First-principles data

[DFT-r2SCAN] a-InGaZnO4 cooled at a rate of 270 × 10¹² K/s, In atom (with a share of the trapped electrons; neighbours O at 2.08, 2.10 and 2.23 Å; nearest metal Zn at 2.66 Å; 1.57 Å from the defect) at an O vacancy holding one H (charge -1; as H on metal; the missing O was bonded to 1 In and 3 Zn; nearest metals In at 1.6 Å, In at 1.8 Å, Zn at 2.0 Å, Zn at 3.6 Å and In at 3.9 Å) (remark: a learned potential made the glass; metals trap two of the electrons, and in HSE06 such forms are almost never as stable as charge +1; includes a lasting rearrangement of the glass): additional s electron count in the atom's sphere compared with its defect-free value = 0.17